Simulation summary

r2SCAN meta-GGA run on Co₂CuTe in P3̄m1 finished: V/N = 17.5 Å^3/atom
r2SCAN meta-GGA run on NiAg₆Au₁₇ in P6̄2m (remark: the magnetic order is undecided) finished: maximum local magnetic moment = 0.26 μ_B, μ_0M = 0.01 T, modulus of the electron spin polarization P(E_F) = 4 %, energy advantage of parallel spin alignment over the best alternative arrangement = 0.0 meV per magnetic atom